First-principles data

According to HSE06 + SOC, CB electrons in ZnSnTeO₆ in P321 has a maximum PF/τ at 300 K of 2.2 ×10¹⁰ W/(m K² s), a maximum PF/τ at 600 K of 6.0 ×10¹⁰ W/(m K² s) and a maximum PF/τ at 900 K of 11 ×10¹⁰ W/(m K² s).